Compound, Space group, Method, Result
BiTaBrF7, No. 1, r2SCAN with spin-orbit coupling, spin splitting at the valence edge in r2SCAN 75 meV; spin splitting at the conduction edge in r2SCAN 754 meV; valley splitting of the valence edge in r2SCAN 75 meV
K2GaAlTe4, No. 121, r2SCAN with spin-orbit coupling, spin splitting at the valence edge in r2SCAN 0.000 meV; Rashba coefficient of the valence edge in r2SCAN 0.00 eV Å; spin splitting at the conduction edge in r2SCAN 0.000 meV; Rashba coefficient of the conduction edge in r2SCAN 0.01 eV Å; valley splitting of the valence edge in r2SCAN 0.000 meV
RhAsS, No. 198, r2SCAN with spin-orbit coupling, spin splitting at the valence edge in r2SCAN 57 meV; spin splitting at the conduction edge in r2SCAN 24 meV; valley splitting of the valence edge in r2SCAN 0.000 meV
MgZn(OH)4, P-3m1, r2SCAN with spin-orbit coupling, spin splitting at the valence edge in r2SCAN 0.000 meV; Rashba coefficient of the valence edge in r2SCAN 0.00 eV Å; spin splitting at the conduction edge in r2SCAN 0.000 meV; Rashba coefficient of the conduction edge in r2SCAN 0.00 eV Å; valley splitting of the valence edge in r2SCAN 0.000 meV
LiHg(BF4)F2, No. 1, r2SCAN with spin-orbit coupling, spin splitting at the valence edge in r2SCAN 8 meV; Rashba coefficient of the valence edge in r2SCAN 0.05 eV Å; spin splitting at the conduction edge in r2SCAN 0.000 meV; Rashba coefficient of the conduction edge in r2SCAN 0.01 eV Å; valley splitting of the valence edge in r2SCAN 0.000 meV
TlF (thallous fluoride), No. 44, r2SCAN with spin-orbit coupling, spin splitting at the valence edge in r2SCAN 4 meV; Rashba coefficient of the valence edge in r2SCAN 0.08 eV Å; share of the valence edge's spins on one axis in r2SCAN 87 %; overall share of the valence edge's spins on one axis in r2SCAN 87 %; spin splitting at the conduction edge in r2SCAN 0.000 meV
Rb2BiInBr6, No. 87, r2SCAN with spin-orbit coupling, spin splitting at the valence edge in r2SCAN 0.000 meV; Rashba coefficient of the valence edge in r2SCAN 0.00 eV Å; spin splitting at the conduction edge in r2SCAN 0.000 meV; Rashba coefficient of the conduction edge in r2SCAN 0.00 eV Å; valley splitting of the valence edge in r2SCAN 0.000 meV
WSeS (tungsten sulfide selenide), No. 187, r2SCAN with spin-orbit coupling, spin splitting at the valence edge in r2SCAN 418 meV; spin splitting at the conduction edge in r2SCAN 26 meV; valley splitting of the valence edge in r2SCAN 418 meV
AgBiS2 (silver bismuth sulphide), No. 227, r2SCAN with spin-orbit coupling, spin splitting at the valence edge in r2SCAN 0.000 meV; Rashba coefficient of the valence edge in r2SCAN 0.00 eV Å; spin splitting at the conduction edge in r2SCAN 0.000 meV; Rashba coefficient of the conduction edge in r2SCAN 0.00 eV Å; valley splitting of the valence edge in r2SCAN 0.000 meV
Na2TaNbO6, No. 146, r2SCAN with spin-orbit coupling, spin splitting at the valence edge in r2SCAN 14 meV; spin splitting at the conduction edge in r2SCAN 6 meV; valley splitting of the valence edge in r2SCAN 0.000 meV
Cu2Ga2Se3S, No. 5, r2SCAN with spin-orbit coupling, spin splitting at the valence edge in r2SCAN 4 meV; Rashba coefficient of the valence edge in r2SCAN 0.25 eV Å; share of the valence edge's spins on one axis in r2SCAN 77 %; overall share of the valence edge's spins on one axis in r2SCAN 77 %; spin splitting at the conduction edge in r2SCAN 1 meV
Ge2PoO6, No. 162, r2SCAN with spin-orbit coupling, spin splitting at the valence edge in r2SCAN 0.000 meV; Rashba coefficient of the valence edge in r2SCAN 0.00 eV Å; spin splitting at the conduction edge in r2SCAN 0.000 meV; Rashba coefficient of the conduction edge in r2SCAN 0.00 eV Å; valley splitting of the valence edge in r2SCAN 0.000 meV
Rb2Au3Sb, No. 160, r2SCAN with spin-orbit coupling, spin splitting at the valence edge in r2SCAN 119 meV; spin splitting at the conduction edge in r2SCAN 77 meV; valley splitting of the valence edge in r2SCAN 119 meV
LiSbO3, R3c, r2SCAN with spin-orbit coupling, spin splitting at the valence edge in r2SCAN 1 meV; spin splitting at the conduction edge in r2SCAN 0.000 meV; Rashba coefficient of the conduction edge in r2SCAN 0.01 eV Å; valley splitting of the valence edge in r2SCAN 1 meV
Sb2O3, P21/m, r2SCAN with spin-orbit coupling, spin splitting at the valence edge in r2SCAN 0.000 meV; Rashba coefficient of the valence edge in r2SCAN 0.00 eV Å; spin splitting at the conduction edge in r2SCAN 0.000 meV; Rashba coefficient of the conduction edge in r2SCAN 0.00 eV Å; valley splitting of the valence edge in r2SCAN 0.000 meV
PbBiO2Br (lead bismuth oxybromide), No. 107, r2SCAN with spin-orbit coupling, spin splitting at the valence edge in r2SCAN 39 meV; spin splitting at the conduction edge in r2SCAN 92 meV; Rashba coefficient of the conduction edge in r2SCAN 1.05 eV Å; share of the conduction edge's spins on one axis in r2SCAN 50 %; overall share of the conduction edge's spins on one axis in r2SCAN 50 %
LiBiO2, No. 13, r2SCAN with spin-orbit coupling, spin splitting at the valence edge in r2SCAN 0.000 meV; Rashba coefficient of the valence edge in r2SCAN 0.00 eV Å; spin splitting at the conduction edge in r2SCAN 0.000 meV; Rashba coefficient of the conduction edge in r2SCAN 0.00 eV Å; valley splitting of the valence edge in r2SCAN 0.000 meV
K2Bi2Ta2WO12, No. 7, r2SCAN with spin-orbit coupling, spin splitting at the valence edge in r2SCAN 0.000 meV; linear coefficient of the valence edge's spin splitting in r2SCAN 0.00 eV Å; share of Rashba's pattern in the valence edge's spins in r2SCAN 0.0 %; spin splitting at the conduction edge in r2SCAN 227 meV; linear coefficient of the conduction edge's spin splitting in r2SCAN 0.87 eV Å
tetragonal CsAuCl3 perovskite, No. 139, r2SCAN with spin-orbit coupling, spin splitting at the valence edge in r2SCAN 0.000 meV; Rashba coefficient of the valence edge in r2SCAN 0.00 eV Å; spin splitting at the conduction edge in r2SCAN 0.000 meV; Rashba coefficient of the conduction edge in r2SCAN 0.00 eV Å; valley splitting of the valence edge in r2SCAN 0.000 meV
RbK2Au3Sb2, No. 166, r2SCAN with spin-orbit coupling, spin splitting at the valence edge in r2SCAN 0.000 meV; Rashba coefficient of the valence edge in r2SCAN 0.00 eV Å; spin splitting at the conduction edge in r2SCAN 0.000 meV; Rashba coefficient of the conduction edge in r2SCAN 0.00 eV Å; valley splitting of the valence edge in r2SCAN 0.000 meV
Cu4SI2, C2, r2SCAN with spin-orbit coupling, spin splitting at the valence edge in r2SCAN 62 meV; Rashba coefficient of the valence edge in r2SCAN 0.22 eV Å; share of the valence edge's spins on one axis in r2SCAN 52 %; overall share of the valence edge's spins on one axis in r2SCAN 52 %; spin splitting at the conduction edge in r2SCAN 3 meV
In2AsSeBr, No. 31, r2SCAN with spin-orbit coupling, spin splitting at the valence edge in r2SCAN 7 meV; Rashba coefficient of the valence edge in r2SCAN 0.43 eV Å; share of the valence edge's spins on one axis in r2SCAN 100 %; overall share of the valence edge's spins on one axis in r2SCAN 100 %; spin splitting at the conduction edge in r2SCAN 2 meV
Cs2PbSe2, No. 6, r2SCAN with spin-orbit coupling, spin splitting at the valence edge in r2SCAN 17 meV; Rashba coefficient of the valence edge in r2SCAN 0.29 eV Å; share of the valence edge's spins on one axis in r2SCAN 96 %; spin splitting at the conduction edge in r2SCAN 88 meV; Rashba coefficient of the conduction edge in r2SCAN 1.07 eV Å
Hg3PCl3, No. 164, r2SCAN with spin-orbit coupling, spin splitting at the valence edge in r2SCAN 0.000 meV; Rashba coefficient of the valence edge in r2SCAN 0.00 eV Å; spin splitting at the conduction edge in r2SCAN 0.000 meV; Rashba coefficient of the conduction edge in r2SCAN 0.00 eV Å; valley splitting of the valence edge in r2SCAN 0.000 meV
LuBr3 (lutetium tribromide), No. 148, r2SCAN with spin-orbit coupling, spin splitting at the valence edge in r2SCAN 0.000 meV; Rashba coefficient of the valence edge in r2SCAN 0.00 eV Å; spin splitting at the conduction edge in r2SCAN 0.000 meV; Rashba coefficient of the conduction edge in r2SCAN 0.00 eV Å; valley splitting of the valence edge in r2SCAN 0.000 meV
InTe (indium(II) telluride), No. 164, r2SCAN with spin-orbit coupling, spin splitting at the valence edge in r2SCAN 0.000 meV; Rashba coefficient of the valence edge in r2SCAN 0.00 eV Å; spin splitting at the conduction edge in r2SCAN 0.000 meV; Rashba coefficient of the conduction edge in r2SCAN 0.00 eV Å; valley splitting of the valence edge in r2SCAN 0.000 meV
ZnPtTeO6, No. 150, r2SCAN with spin-orbit coupling, spin splitting at the valence edge in r2SCAN 1 meV; spin splitting at the conduction edge in r2SCAN 0.000 meV; Rashba coefficient of the conduction edge in r2SCAN 0.03 eV Å; valley splitting of the valence edge in r2SCAN 1 meV
AgNO3·H2O, No. 5, r2SCAN with spin-orbit coupling, spin splitting at the valence edge in r2SCAN 17 meV; Rashba coefficient of the valence edge in r2SCAN 0.18 eV Å; share of the valence edge's spins on one axis in r2SCAN 99 %; overall share of the valence edge's spins on one axis in r2SCAN 76 %; spin splitting at the conduction edge in r2SCAN 0.000 meV
CdAs2 (cadmium diarsenide), No. 98, r2SCAN with spin-orbit coupling, spin splitting at the valence edge in r2SCAN 5 meV; Rashba coefficient of the valence edge in r2SCAN 0.35 eV Å; share of the valence edge's spins on one axis in r2SCAN 95 %; overall share of the valence edge's spins on one axis in r2SCAN 95 %; spin splitting at the conduction edge in r2SCAN 0.000 meV
Ba2PtH2S, No. 187, r2SCAN with spin-orbit coupling, spin splitting at the valence edge in r2SCAN 41 meV; Rashba coefficient of the valence edge in r2SCAN 0.29 eV Å; share of the valence edge's spins on one axis in r2SCAN 97 %; overall share of the valence edge's spins on one axis in r2SCAN 84 %; spin splitting at the conduction edge in r2SCAN 14 meV
PbV2O6 (lead(II) metavanadate), No. 147, r2SCAN with spin-orbit coupling, spin splitting at the valence edge in r2SCAN 0.000 meV; Rashba coefficient of the valence edge in r2SCAN 0.00 eV Å; spin splitting at the conduction edge in r2SCAN 0.000 meV; Rashba coefficient of the conduction edge in r2SCAN 0.00 eV Å; valley splitting of the valence edge in r2SCAN 0.000 meV
PbHfO3 (lead hafnium oxide), No. 46, r2SCAN with spin-orbit coupling, spin splitting at the valence edge in r2SCAN 11 meV; Rashba coefficient of the valence edge in r2SCAN 0.35 eV Å; share of the valence edge's spins on one axis in r2SCAN 90 %; overall share of the valence edge's spins on one axis in r2SCAN 90 %; spin splitting at the conduction edge in r2SCAN 0.000 meV